DFT results

1. hexagonal ZnCo [P6̄m2], +0.75% (0001) biaxial strain: CHGNet 0.3.0 (machine-learned potential) (remark: without LO-TO splitting) highest-frequency Γ mode without LO–TO splitting 254 cm⁻¹
2. cubic Al₅AuS₈ [F4̄3m]: PBE+D4 (remark: without LO-TO splitting) highest-frequency Γ mode without LO–TO splitting 482 cm⁻¹
3. hexagonal PtNa₂ [P6₃/mmc], +1.5% (101̄0) biaxial strain, out-of-plane dimension fixed: PBE (remark: without LO-TO splitting) highest-frequency Γ mode without LO–TO splitting 216 cm⁻¹
4. trigonal Al₂GaAs₃ [P3̄m1]: PET-OMat-S (machine-learned potential) (remark: without LO-TO splitting) highest-frequency Γ mode without LO–TO splitting 239 cm⁻¹